According to vdW-DF-cx, HfN (P6$_{3}$/mmc) (P63/mmc before relaxation) has a density of electronic states g(E) within roughly 0.2 eV on either side of the Fermi level of 0.263 states/eV per atom. According to M06-HF, In5GaP4Sb2 (Pmm2) (+1.6% biaxial strain in the (010) plane, other dimensions held) has a calculated smallest valence-to-conduction band gap at the same k-point of 4.774 eV. At the TASK level, Rb$_{2}$GeClBr$_{5}$ (I4mm) (lattice parameters set to Cs$_{2}$GeClBr$_{5}$ values) shows a calculated smallest valence-to-conduction band gap at the same k-point of 2.100 eV. At the TM level, K$_{2}$CaSnO$_{4}$ (P2/m) (remark: doubtful) shows a harmonic average of the effective mass of holes over crystal directions of 1.251 m₀. According to BEEF-vdW, RuCo$_{2}$Ir$_{2}$ZnGa$_{2}$ (P4mm) has a calculated E$_{g}$ of 0.00 eV. According to LDA, C$_{18}$H$_{15}$BrF$_{3}$NO (P1) has a harmonic average of the effective mass of holes over crystal directions of 2.851 m₀. According to PBEsol, MgAuF5 (P-1) has a calculated smallest valence-to-conduction band gap at the same k-point of 2.258 eV. At the PBEsol level, Ti$_{6}$C$_{3}$N (C2) shows a density of electronic states g(E) within roughly 0.2 eV on either side of the Fermi level of 0.494 states/eV per atom. At the PBE0 level, LaScOSe$_{2}$ (P4/nmm) (lattice parameters set to LaInOSe$_{2}$ values) shows a calculated smallest valence-to-conduction band gap at the same k-point of 1.748 eV. According to PBEsol, Sc$_{2}$Nb$_{2}$O$_{7}$ (Fd-3m) has a ΔH$_{f}$ of -3.00 eV atom⁻¹. According to HSEsol, S (Cmcm) (pressurized to 3 GPa) has a calculated smallest valence-to-conduction band gap at the same k-point of 1.576 eV. At the r2SCAN+SOC level, CdCoSe$_{2}$ (P-4m2) (remark: not the ground state; doubtful: the gap is so narrow that the bands may be inverted) shows a harmonic average of the effective mass of holes over crystal directions of 0.344 m₀. At the HSE06 level, CrTiSiC$_{3}$ (P3m1) shows a mean atomic volume of 11.5 A^3/atom. According to GLLB-SC, Pb$_{2}$SnTiO$_{6}$ (Fm-3m) ((001) in-plane biaxial strain of +0.75%) has a calculated smallest valence-to-conduction band gap at the same k-point of 4.348 eV. At the PBEsol+DMFT level, HfMnCoPt (Pmmm) (+0.5% biaxial strain in the (001) plane) shows a largest long-lived d-shell local moment in the paramagnetic state of 3.179 μB and a largest instantaneous d-shell magnetic moment of 3.409 μB. At the v2-sregTM level, CuBS2 (P21) (+0.75% uniaxial strain along [001]) (remark: doubtful) shows a harmonic average of the effective mass of holes over crystal directions of 1.700 m₀.